Computed values

| crystal | case | method | remark | result |
|---|---|---|---|---|
| exit-channel complex of the gas-phase BBr2CH3 + Al(CH3)3 → BBr(CH3)2 + Al(CH3)2Br ligand exchange | total electron spin 0 | ωB97X-D3(BJ) | - | ΔS with respect to the free reactants at 298 K and 1 bar -187.9 J/(mol K); r(B–H) for the extra bond linking the two reactants 2.25 Å; Mayer bond order of the additional B–H bond between the two reactants 0.13; r(Br–Al) for the extra bond linking the two reactants 2.44 Å; Mayer bond order of the additional Br–Al bond between the two reactants 0.63; Hirshfeld charge of the first reactant fragment 0.02 e |
| reactant complex of the gas-phase ligand exchange Cu(iPr-amd) + SiCl4 → CuCl + SiCl3N(C(CH3)(NCH(CH3)2))(CH(CH3)2) | singlet; iPr-amd: N,N'-diisopropylacetamidinate | ωB97X-D3(BJ) | - | ΔS with respect to the free reactants at 298 K and 1 bar -153.5 J/(mol K); Hirshfeld charge of the first reactant fragment -0.14 e |
| reactant complex (RC) for the ligand-exchange reaction IrH2F4 + SiH4 → IrH3F3 + SiH3F in the gas phase | calculated as a doublet | ωB97X-D3(BJ) | a species has a lower, rearranged form | ΔS with respect to the free reactants at 298 K and 1 bar -134.1 J/(mol K) |
| intermediate complex in the ligand exchange MoHCl3 + AlH3 → MoH2Cl2 + AlH2Cl in the gas phase | triplet spin state, new bonds formed and old bonds not yet broken | ωB97X-D3(BJ) | - | ΔS with respect to the free reactants at 298 K and 1 bar -140.2 J/(mol K); r(Mo–Al) for the extra bond linking the two reactants 2.91 Å; Mayer bond order of the additional Mo–Al bond between the two reactants 0.27; Hirshfeld charge of the first reactant fragment 0.05 e; net spin population on the first reactant fragment 1.95 |
| reactant complex of the gas-phase ligand exchange Pt(CH3)2(cod) + Al(CH3)2Cl → Pt(CH3)(cod)Cl + Al(CH3)3 | singlet; cod: 1,5-cyclooctadiene | ωB97X-D3(BJ) | - | ΔS with respect to the free reactants at 298 K and 1 bar -198.9 J/(mol K); r(Pt–Al) for the extra bond linking the two reactants 2.67 Å; Mayer bond order of the additional Pt–Al bond between the two reactants 0.31; Hirshfeld charge of the first reactant fragment 0.34 e |
| product complex of the gas-phase abstraction SiH(N(CH3)2)3 + O → SiH(N(CH2)(CH3))(N(CH3)2)2 + OH | spin triplet | ωB97X-D3(BJ) | - | ΔS with respect to the free reactants at 298 K and 1 bar -104.6 J/(mol K); Hirshfeld charge of the first reactant fragment 0.19 e; net spin population on the first reactant fragment 1.01 |
| product complex of the gas-phase protolysis TaH3Cp2 + N2H4 → TaH3(NH2NH)Cp + CpH | total electron spin 0 | ωB97X-D3(BJ) | - | ΔS with respect to the free reactants at 298 K and 1 bar -119.9 J/(mol K); Hirshfeld charge of the first reactant fragment -0.09 e |
| intermediate complex in the ligand exchange MoI4 + Zn(C2H5)2 → Mo(C2H5)I3 + Zn(C2H5)I in the gas phase | triplet, with both the old and the new bonds, off the path | ωB97X-D3(BJ) | - | ΔS with respect to the free reactants at 298 K and 1 bar -176.0 J/(mol K); r(Mo–Zn) for the extra bond linking the two reactants 2.75 Å; Mayer bond order of the additional Mo–Zn bond between the two reactants 0.16; r(I–Zn) for the extra bond linking the two reactants 2.83 Å; Mayer bond order of the additional I–Zn bond between the two reactants 0.20; Hirshfeld charge of the first reactant fragment 0.02 e |
| reactant complex of the gas-phase oxidative addition Ir(EtCp) + HBr → IrH(EtCp)Br | spin triplet | ωB97X-D3(BJ) | - | ΔS with respect to the free reactants at 298 K and 1 bar -137.6 J/(mol K); Hirshfeld charge of the first reactant fragment -0.20 e; net spin population on the first reactant fragment 1.91 |
| reactant complex (RC) for the ligand-exchange reaction Ta(CH3O)5 + Zn(C2H5)2 → Ta(C2H5)(CH3O)4 + Zn(C2H5)(CH3O) in the gas phase | total electron spin 0 | ωB97X-D3(BJ) | - | ΔS with respect to the free reactants at 298 K and 1 bar -192.4 J/(mol K); Hirshfeld charge of the first reactant fragment 0.18 e |
| exit-channel complex of the gas-phase BHCl2 + AlH3 → BH2Cl + AlH2Cl ligand exchange | total electron spin 0 | ωB97X-D3(BJ) | - | ΔS with respect to the free reactants at 298 K and 1 bar -135.1 J/(mol K); r(Cl–Al) for the extra bond linking the two reactants 2.20 Å; Mayer bond order of the additional Cl–Al bond between the two reactants 0.78; r(B–Al) for the extra bond linking the two reactants 2.41 Å; Mayer bond order of the additional B–Al bond between the two reactants 0.21; r(B–H) for the extra bond linking the two reactants 1.28 Å |
| reactant complex of the gas-phase silylation Hf(N(CH3)2)3Cp + SiH4 → Hf(N(CH3)2)2(SiH3)Cp + HN(CH3)2 | total electron spin 0 | ωB97X-D3(BJ) | - | ΔS with respect to the free reactants at 298 K and 1 bar -110.9 J/(mol K); Hirshfeld charge of the first reactant fragment 0.01 e |
| reactant complex of the gas-phase ligand exchange BH(CH3)2 + BH3 → BH2CH3 + BH2CH3 | total electron spin 0 | ωB97X-D3(BJ) | - | ΔS with respect to the free reactants at 298 K and 1 bar -168.5 J/(mol K); additional inter-reactant B–B bond distance 1.78 Å; MBO(B–B) for the extra bond between the two reactants 0.34; r(H–B) for the extra bond linking the two reactants 1.29 Å; Mayer bond order of the additional H–B bond between the two reactants 0.52; Hirshfeld charge of the first reactant fragment 0.06 e |
| reactant complex (RC) of Sc(N(CH3)2)3 + HCOOH → Sc(N(CH3)2)2(HCOO) + HN(CH3)2, a gas-phase protolysis | total electron spin 0 | ωB97X-D3(BJ) | - | ΔS with respect to the free reactants at 298 K and 1 bar -147.0 J/(mol K); Hirshfeld charge of the first reactant fragment -0.21 e |
| the product complex of the gas-phase protolysis TaCp(CO)4 + HBr → TaBr(CO)4 + CpH | singlet | ωB97X-D3(BJ) | - | ΔS with respect to the free reactants at 298 K and 1 bar -143.9 J/(mol K); Hirshfeld charge of the first reactant fragment 0.26 e |
| reactant complex (RC) for the ligand-exchange reaction WH3Cl2 + BH3 → WH4Cl + BH2Cl in the gas phase | calculated as a doublet | ωB97X-D3(BJ) | a structure keeps a stray imaginary mode | ΔS with respect to the free reactants at 298 K and 1 bar -147.5 J/(mol K); r(W–B) for the extra bond linking the two reactants 2.19 Å; Mayer bond order of the additional W–B bond between the two reactants 0.60; r(H–B) for the extra bond linking the two reactants 1.29 Å; Mayer bond order of the additional H–B bond between the two reactants 0.58; Hirshfeld charge of the first reactant fragment 0.07 e |
| reactant complex (RC) for the ligand-exchange reaction Ni(CH2CHCH2)2 + Ga(CH3)3 → Ni(CH2CHCH2)(CH3) + Ga(CH2CHCH2)(CH3)2 in the gas phase | total electron spin 0 | ωB97X-D3(BJ) | - | ΔS with respect to the free reactants at 298 K and 1 bar -177.9 J/(mol K); r(Ni–Ga) for the extra bond linking the two reactants 2.85 Å; Mayer bond order of the additional Ni–Ga bond between the two reactants 0.12; Hirshfeld charge of the first reactant fragment 0.11 e |
| reactant adduct in the vapor-phase protolysis step MoCl3F2 + HF → MoCl2F3 + HCl | calculated as a doublet | ωB97X-D3(BJ) | - | ΔS with respect to the free reactants at 298 K and 1 bar -126.4 J/(mol K); Hirshfeld charge of the first reactant fragment -0.11 e; net spin population on the first reactant fragment 0.99 |
| reactant complex (RC) for the ligand-exchange reaction PtH(CH3)(CO)2 + AlH3 → PtH2(CO)2 + AlH2(CH3) in the gas phase | total electron spin 0 | ωB97X-D3(BJ) | - | ΔS with respect to the free reactants at 298 K and 1 bar -125.1 J/(mol K); r(Pt–Al) for the extra bond linking the two reactants 2.65 Å; Mayer bond order of the additional Pt–Al bond between the two reactants 0.43; Hirshfeld charge of the first reactant fragment 0.31 e |
| product complex of the gas-phase protolysis Cu(P(CH3)3)Cp + N2H4 → Cu(P(CH3)3)(NH2NH) + CpH | total electron spin 0 | ωB97X-D3(BJ) | - | ΔS with respect to the free reactants at 298 K and 1 bar -167.1 J/(mol K); Hirshfeld charge of the first reactant fragment 0.35 e |
| product complex (PC) for the abstraction ReF6(g) + SiCl3(g) → ReF5(g) + SiCl3F(g) | spin triplet | ωB97X-D3(BJ) | - | ΔS with respect to the free reactants at 298 K and 1 bar -154.6 J/(mol K); r(Re–Cl) for the extra bond linking the two reactants 2.54 Å; Mayer bond order of the additional Re–Cl bond between the two reactants 0.38; Hirshfeld charge of the first reactant fragment -0.44 e; net spin population on the first reactant fragment 1.97 |
| pre-reactive complex in the gas-phase insertion reaction of MoI4 with SiCl2 to give Mo(SiCl2I)I3 | spin triplet | ωB97X-D3(BJ) | - | ΔS with respect to the free reactants at 298 K and 1 bar -172.4 J/(mol K); r(Mo–Cl) for the extra bond linking the two reactants 2.57 Å; Mayer bond order of the additional Mo–Cl bond between the two reactants 0.49; Hirshfeld charge of the first reactant fragment -0.04 e; net spin population on the first reactant fragment 1.94 |
| pre-reaction complex of the gas-phase silylation CuI + SiH2Cl2 → Cu(SiHCl2) + HI | total electron spin 0 | ωB97X-D3(BJ) | - | ΔS with respect to the free reactants at 298 K and 1 bar -135.5 J/(mol K); r(Cu–Cl) for the extra bond linking the two reactants 2.24 Å; Mayer bond order of the additional Cu–Cl bond between the two reactants 0.48; Hirshfeld charge of the first reactant fragment -0.15 e |
| reactant complex of the gas-phase ligand exchange Ta(N(CH3)2)5 + AlH(CH3)2 → TaH(N(CH3)2)4 + Al(N(CH3)2)(CH3)2 | total electron spin 0 | ωB97X-D3(BJ) | - | ΔS with respect to the free reactants at 298 K and 1 bar -234.8 J/(mol K); r(Ta–C) for the extra bond linking the two reactants 2.59 Å; Mayer bond order of the additional Ta–C bond between the two reactants 0.48; Hirshfeld charge of the first reactant fragment 0.19 e |